Q: What does HSE06 hybrid DFT give for Zr$_{4}$Pd$_{4}$LiAg$_{3}$ (Imm2) (remark: doubtful: the cell and its end members may not have kept one structure)?
A: The mixing energy relative to ZrPdAg and ZrPdLi in the I4mm structure is -9.938 meV per atom.